First-principles data

Compound; Symmetry; Method; Bulk modulus B [GPa]
W2N3; Cm; r²SCAN; 287
Hf4B2AsTe; Pmma, No. 51; r²SCAN; 141
Na2VO3; Cmc21, No. 36; r²SCAN; 53
Mg3Se2S; I-4m2; r²SCAN+rVV10; 54
MnSc2UHfN5; Cm, No. 8; r²SCAN; 196
Ba2La2Bi3; I213, No. 199; r²SCAN+rVV10; 40
SbAs2I9; P1, No. 1; r²SCAN+rVV10; 11
LiCu2TaS4; P-42m, No. 111; r²SCAN+rVV10; 28
RhPdSi; F-43m, No. 216; r²SCAN; 203
Mg8MoCd8Sn15As31Se; P1, No. 1; r²SCAN+rVV10; 56
Zn2Ge3As2Te; P-4m2, No. 115; r²SCAN+rVV10; 66
Sc2Hf2Zr3NbN8; Cmmm; DFT-LDA; 285